Simulation summary

RuO4 adsorption complex on hydroxylated m-HfO2(-111) (2.3 terminal OH/nm², 2.3 bridging OH/nm², 2.3 H2O/nm²) (adsorbed without dissociation, 0.76/nm²) was studied in RPA@PBEsol//r²SCAN+rVV10 (remark: not checked against measurements; a bond of the surface opens), where its binding energy to the surface (negative if bound) equals -0.64 eV.
Within r²SCAN+rVV10, atomic H adsorbed on Ge(111), with one H on each top Ge atom (θ = 0.80 nm⁻²) (remark: not checked against measurements; at best metastable, as a reacted form is lower in r2SCAN+rVV10; a bond of the surface opens) is found to have a binding energy to the surface (negative if bound) of -0.84 eV and an adsorption energy referenced to half a gas-phase H2 molecule of 1.50 eV.
Within rev-vdW-DF2//r²SCAN+rVV10, WF6 adsorbed on fluorinated β-Ga2O3(010) with 2.9 terminal and 8.7 bridging F per nm² (adsorbed without dissociation, 0.73/nm²) (remark: not checked against measurements; the surface is metastable, as it has a lower form) is found to have a binding energy to the surface (negative if bound) of -0.54 eV.
ZrCp(NMe2)3 adsorbed on α-cristobalite SiO2(101) with 4.9 Si-CH3 per nm² (adsorbed without dissociation, 0.61/nm²) was studied in HSE06-D3//r²SCAN+rVV10 (remark: not checked against measurements), where its binding energy to the surface (negative if bound) equals -0.70 eV.